crystal; symmetry; system; method; remark; result
monoclinic VWGe₄; C2/m; -2.4% (100) biaxial strain; DFT (r2SCAN); -; "lattice parameter along the a axis 8.881 Å; b-axis lattice constant 3.216 Å; c lattice constant 6.417 Å; mass per unit volume 10.21 g/cm3; average distance from each atom to its closest neighbor 2.618 Å; smallest first-neighbour distance of vanadium 2.607 Å"
rhombohedral CaSrSTe; R3m; -; hybrid DFT (HSE06); -; bulk elastic modulus 44 GPa
Hf3MoC2N2; R-3m; -; DFT (r2SCAN); doubtful: the k-mesh, or the interpolation on it, may be too coarse; DOS near E_F (about ±0.2 eV) 0.272 states/eV per atom
tetragonal Ti₄VGe₃; I4/mcm; +2.4% strain along the [110] axis, no transverse cell relaxation; PET-OMAD-S (machine-learned potential); -; "strain energy 7.234 meV/atom; uniaxial stress σ (positive in tension) 6.213 GPa"
AlPd2Cu; P4/mmm; -; DFT (PBEsol); -; Debye temperature Θ_D from the average sound velocity 405.4 K
orthorhombic Sc₂GeSe; Cmcm; -; PET-MAD-S 1.6 (machine-learned potential); -; mean atomic volume 20 A^3/atom
rhombohedral Cd₅Mg₂Se₇; R3m; -; hybrid DFT (HSE06); -; theoretical E_gap 1.8 eV
cubic ZrOsCoGa; F-43m; lattice fixed to that of ZrFeCoGa; SCAN; -; "DOS near E_F (about ±0.2 eV) 0.140 states/eV per atom; highest spin magnetic moment among all atomic sites 0.000 Bohr magnetons"
hexagonal NiAuPd₃Al; P-6m2; -; hybrid DFT (HSE06); -; theoretical E_gap 0.0 eV
CrMn2Cl6; C2/m; -; r²SCAN+rVV10; -; "mass per unit volume 3.088 g/cm3; average distance from each atom to its closest neighbor 2.482 Å; lattice parameter along the a axis 6.467 Å; b-axis lattice constant 3.578 Å; c lattice constant 17.42 Å; β (conventional cell) 92.13 degrees"
rhombohedral FeMn₂TiO₆; R3; -; PET-OMat-S (machine-learned potential); -; bulk elastic modulus 154 GPa
Au2Ag6P; Immm; -; r²SCAN+SOC; -; DOS near E_F (about ±0.2 eV) 0.291 states/eV per atom